DFT results

According to LDA on r2SCAN+rVV10 geometries, a shorted metal-ferroelectric-metal structure of Pca2_1 Hf$_{0.5}$Zr$_{0.5}$O$_{2}$(001) with Ti-terminated TiN(111) as top and bottom electrodes (8 cation planes thick, ordered alloy, rock-salt TiN strained to fit the film, abrupt single-domain model, polarization counted from cubic fluorite, with 1/2 O added and 1/2 H added for each outermost cation at its top interface) (remark: not checked against measurements; such voltages were far off in lab checks, mostly with the wrong sign) has a built-in voltage V$_{bi}$ (top minus bottom electron barrier, D = 0) of 0.26 V.